DFT results

Al2O3 (amorphous, 7.2 surface OH per nm²), surface Al atom (bonded to 5 O, and to S of the adsorbate; 2.0 Å below the adsorbate-free surface's top heavy atom) beside intact adsorbed MeSH, adsorbate coverage of 0.90 per nm² by r2SCAN+rVV10 (remark: one small patch, and a learned potential made the glass; the surface is metastable, as it has a lower form) => distance from Al to its nearest bonded O neighbour 1.82 Å, distance from Al to its farthest bonded O neighbor 2.04 Å, Al–S bond length to the adsorbate 2.56 Å